MnAu5Sb (#123)
functional: LDA
cell volume per atom: 18.3 A^3/atom

Ta3Au5 (#123)
functional: r2SCAN
cell volume per atom: 17.5 A^3/atom